Computed values

At the DFT (r2SCAN) level, Al2FeOs2Ti in Cmmm shows a modulus of rigidity (G) of 106 GPa and a modulus of elasticity in tension of 271 GPa.